Simulation summary

1. bare rutile SnO2(110), reacted HCOOH (split into CHO2 (on Sn) and H (on O)), coverage 0.78 per nm²: r2SCAN on r2SCAN+rVV10 geometries (remark: other products may be lower) vacuum-level shift upon adsorption (vs. the adsorbate-free surface) -0.70 eV
2. tetragonal (P42/nmc) ZrO2 with Mg on 3.12% of the cation sites, compensating vacancies on 1.56% of the O sites and uncompensated vacancies on 3.12% of the O sites, stress-free, one quasi-random Zr31MgO61 cell: r²SCAN (remark: the same calculation in r2SCAN+rVV10 missed its lab check) tr(ε^S)/3 (static, relative) 55.0, minimum principal static dielectric constant (clamped, constant strain) 19.9, middle eigenvalue of the static dielectric tensor at fixed strain 70.4, largest principal static dielectric constant at fixed strain 74.8
3. V_O near the interface of amorphous SiO₂ deposited on monolayer MoS₂, 4.5 Å into the amorphous SiO2 from interface 1, total charge 0, reaction: Si-Si + H2O → Si-OH + H-Si: RPBE (remark: one path at one site in one model; may include a change elsewhere in the stack; the products have a lower arrangement; not checked against measurements) FS energy referenced to the separated reactants, neutral site and gas-phase H₂O -0.45 eV
4. post-reactive complex for Ta(CH₃)₂Br₃ + Al(CH₃)₃ → Ta(CH₃)₃Br₂ + Al(CH₃)₂Br (ligand exchange, gas phase), singlet: ωB97X-D3(BJ) entropy difference ΔS vs. free reactants (298 K, 1 bar) -190.0 J/(mol K), Br–Al bond length (additional bond between the reactants) 2.48 Å, Br-Al MBO (additional reactant–reactant bond) 0.55, Hirshfeld charge of the first reactant fragment 0.11 e
5. diamond (C), defect pair of a substitutional N dopant and a substitutional Sn dopant, charge 0, Cs symmetry, atom: the defect's N, with 2 C and 1 Sn as neighbours: HSE06 at r2SCAN's lattice ω_E (stiffest axis, all other atoms clamped) 1078 1/cm
6. FeF₃(01-12), fivefold site, reaction Fe* + 3 F* + 3 HCl(g) → Fe vacancy + FeCl3(g) + 3 HF(g) at a top Fe atom (originally bonded to 5 F), 1.33 nm² cell: RPBE//r2SCAN+rVV10 (remark: r2SCAN+rVV10 missed its lab check on which materials etch) overall ΔE per removed atom 1.55 eV
7. α-cristobalite SiO₂ (101) with silanol number α_OH = 4.9 nm⁻² (single silanols), C atom (in C8H17CoN2; bonded to 3 H and C; C-C 1.50 Å) of the adsorbed product of the step O-H* + Co(iPr-amd)2 → O-Co(iPr-amd)* + HiPr-amd (iPr-amd = N,N'-diisopropylacetamidinato), coverage 0.61 per nm²: r2SCAN ΔSCF on r2SCAN+rVV10 geometries (remark: not checked against measurements; the product may have lower forms) ΔBE(C 1s) vs. gas-phase CH₄ (reference C bonded to 4 H) 0.08 eV, C 1s initial-state shift vs. C bound to 4 H in CH₄(g) 1.49 eV, screening contribution to the C 1s binding energy shift with respect to C bound to 4 H atoms in gaseous CH₄ -1.41 eV
8. non-crystalline HfO₂ carrying 6.7 OH per nm² of surface, surface Hf atom (bonded to 6 O, and to O of the adsorbate; 3.1 Å below the adsorbate-free surface's top heavy atom) beside the adsorbed product of the step O-H* + AlMe2(OiPr) → O-AlMe(OiPr)* + CH4, coverage 0.84 per nm²: HSE06 ΔSCF on r2SCAN+rVV10 geometries (remark: its lab check passed, but had no case like this; one small patch, and a learned potential made the glass; the product may have lower forms; less sure for a transition metal in a compound) Hf 4f7/2 core-level shift with respect to the substrate line 0.61 eV
9. As in place of one Ti atom 5.1 Å below the Si/Ti-terminated TiSi(210) surface, axes b < c < a: BEEF-vdW on rescaled rev-vdW-DF2 geometries (remark: the same calculation in rev-vdW-DF2 missed its lab check on pure metals) substitution energy E_sub with AsH₃ gas minus 3/2 H₂ as the As reservoir and solid Ti as the Ti reservoir 3.27 eV
10. RuCl₂(CO)₃* → RuCl(CO)₃* + Cl* on Ru/Si-terminated CsCl-type RuSi(110) with 14.4 Si/nm² preadsorbed, 0.97 nm² cell: harmonic transition-state theory on RPBE//rev-vdW-DF2 (remark: the surface itself rearranges; may be too fast, as any rise to the separated fragments isn't counted) base-10 logarithm of the forward reaction rate constant in s⁻¹ at 200 °C 7.2, base-10 logarithm of the forward reaction rate constant in s⁻¹ at 300 °C 8.2, base-10 logarithm of the forward reaction rate constant in s⁻¹ at 400 °C 8.9, log10 of the reactive sticking coefficient at 300 °C -0.9
11. interstitial O in the near-interface region of the Al₂SiO₅/GaN(0001) system, 0.0 Å into the amorphous Al2SiO5 from interface 2, the N face, (000-1), of GaN against Al2SiO5, bonded to 1 Al + 3 Ga at charge +2, bonded to 1 Ga + 2 Si at charge -2: r²SCAN (remark: one site in one model; one charge is only metastable; its depth differs with its charge; the same calculation in HSE06 missed its lab check) +1/0 trap level above the GaN valence band edge -0.30 eV
12. Ru(CO)₅ on Ru(0001) with 10.1 preadsorbed O atoms per nm², 1.59 nm² cell: r2SCAN+rVV10//rev-vdW-DF2 (remark: the same calculation in rev-vdW-DF2 missed its lab check on clean surfaces; an adsorbed state may be short-lived) adsorbate binding energy (negative = attractive) -2.74 eV
13. amorphous In-Ga oxide (In:Ga = 2:1), O atom (bonded to 2 In and 1 Ga at 1.84 to 2.15 Å), defect-free, quenched sample 3: r²SCAN (remark: such values missed their lab check; a learned potential made the glass) ¹⁷O quadrupolar coupling constant C_Q 3.76 MHz, EFG asymmetry parameter η 0.58
14. post-reactive complex for NbCl₅ + In(CH₃)₃ → Nb(CH₃)Cl₄ + In(CH₃)₂Cl (ligand exchange, gas phase), singlet: ωB97X-D3(BJ) entropy difference ΔS vs. free reactants (298 K, 1 bar) -185.2 J/(mol K), Cl–In bond length (additional bond between the reactants) 2.57 Å, Cl-In MBO (additional reactant–reactant bond) 0.41, Hirshfeld charge of the first reactant fragment -0.11 e
15. amorphous multicomponent oxide with In, Ga and Zn cations in a mole ratio of 3:1:2, Zn atom (bonded to 4 O; 3.56 Å from the defect) at an O vacancy (charge 0; the missing O was bonded to 1 In and 2 Zn; nearest metals Zn at 1.7 Å, Zn at 1.8 Å, In at 1.8 Å, In at 3.2 Å and Ga at 3.5 Å): r²SCAN (remark: not checked against measurements; a learned potential made the glass; with the core hole its sign may differ) initial-state contribution to the Zn 1s binding energy shift from the average over Zn atoms in the defect-free film 0.07 eV, initial-state Zn 1s core-level binding energy shift relative to the same atom in the defect-free structure 0.03 eV
16. beta-Ga₂O₃ (C2/m), Sr on the Ga site, on the Ga site with 6 O neighbours at a mean 2.00 Å, net spin 1 μB at charge +2 and 2 μB at charge +1: r²SCAN (remark: the same atoms are lower as another defect; the spin is unsure; may be a broken-symmetry spin state; one charge would lose its carrier to a band; such values missed their lab check) 1D effective phonon energy ħΩ, charge +2, +2/+1 CCD 28 meV, relaxation energy in charge state +1, from the equilibrium geometry of charge state +2 0.72 eV, Huang–Rhys factor in charge state +1, starting from the geometry of charge state +2 15, 1D effective phonon energy ħΩ, charge +1, +2/+1 CCD 38 meV, spectral width of the emission at T = 0 K (e⁻ capture, initial q = +2) 0.41 eV
17. gas-phase dissociative ionization e⁻ + Ni(dmae)2 → Ni(dmae)⁺ + dmae + 2 e⁻, dmae: 2-dimethylaminoethoxo: ωB97M-V//ωB97X-D3(BJ) (remark: not checked against measurements) thermochemical threshold E_th(0 K) 10.93 eV
18. ordered Hf₀.₅Zr₀.₅O₂ (Pc), defect pair of Si on the Hf site and Ta on the Hf site, polar orthorhombic phase, Hf and Zr in alternate (001) planes, charge +1: r²SCAN (remark: such values missed their lab check, which had only other elements) initial-state shift in Zr 3d core-electron binding energy (ΔCEBE) from its perfect-crystal value, for a single atom 4.4 Å from the defect center 0.12 eV, initial-state shift in Zr 3d core-electron binding energy (ΔCEBE) from its perfect-crystal value, for a single atom 4.5 Å from the defect center 0.51 eV
19. monoclinic ZrO₂ (P2₁/c), Mn on the Zr site, charge -2, spin 5/2, about C1 symmetry, nucleus: O with 3 Zr at 2.10 to 2.21 Å and 1 Mn at 2.33 Å, 2.33 Å from the atom with the most spin: HSE principal component of A(¹⁷O) with the smallest absolute value -4.28 MHz, ¹⁷O principal hyperfine coupling constant (middle by magnitude) -4.60 MHz, largest-magnitude principal value of the ¹⁷O hyperfine tensor -7.77 MHz, A_iso^core(¹⁷O) 0.56 MHz
20. CuAu-type In₀.₅Ga₀.₅As, Ni on the Ga site, an ordered alloy, in its lowest form at each charge: DD-r2SCAN (remark: not checked against measurements) V_rel (q = -1, E_F = VBM) -5.8 Å^3, charge-state -1 relaxation volume, Fermi level pinned to the conduction band edge -21.7 Å^3, strain derivative of the defect formation energy, dE_f/dε, for biaxial tension in the (001) plane, q = -1, E_F at the VBM 29 meV/%, minimum strain derivative of the defect formation energy over orientations, uniaxial tension along [100] of the tetragonal cell, charge state -1, Fermi level at the VBM -8 meV/%, strain coefficient of the formation energy (tension positive) for uniaxial loading along [100] of the tetragonal cell with free lateral relaxation, most positive over orientations, charge -1, Fermi level at E_V 37 meV/%
21. threefold-coordinated Ga atom with one dangling bond and three N neighbours, near the interface between SiO₂ and the polar faces of Al₀.₂₅Ga₀.₇₅N, 0.6 Å into the Al0.25Ga0.75N from interface 1, the metal face, (0001), of Al0.25Ga0.75N against SiO2, total charge 0, reaction: among the atoms of Ga-H + H2O, a step that breaks Ga-H and O-H and forms Ga-O and H-H: r²SCAN (remark: one path at one site in one model; a more direct path may be much lower; not checked against measurements) E_a (forward) 1.04 eV, backward barrier 0.06 eV
22. O-deficient site (V_O) with added H close to the a-SiO₂/a-InGaZnO₄ interface, 3.1 Å into the amorphous InGaZnO4 from interface 2: HISS (remark: one site in one model; shallow levels aren't counted; the passivant doesn't stay bonded at the defect; its depth differs with its charge) stable charge state at the a-InGaZnO₄ VBM 3 e, charge state of lowest formation energy at the conduction band minimum of amorphous InGaZnO₄ 1 e
23. zincblende Si₀.₅Ge₀.₅ (F-43m), defect pair of Sb on the Si site and a F interstitial, an ordered alloy, charge 0, Cs symmetry: HSE06 at r2SCAN's lattice (remark: the defect has a further local mode, which wasn't calculated) bond length r(F–Si) at the defect centre (64-site cell, one-point Brillouin-zone sampling) 1.815 Å
24. dissociation of adsorbed CH₃OH into adsorbed CH₂OH and H on Rh(111) with 1.9 preadsorbed Cp ligands per nm², 1.57 nm² cell: rev-vdW-DF2 (remark: this method missed its lab check on clean surfaces' barriers; it binds differently on the clean surface; the clean surface's cell may differ in width) coverage-induced shift of the transition-state energy from its clean-surface value, both relative to the gas phase 0.09 eV